First-principles data

Task: estimate the GGA-PBEsol result for NbNiPt (space group C2/c, No. 15) (+3% biaxial strain in the (001) plane).
Answer: volume 14.7 Å³/atom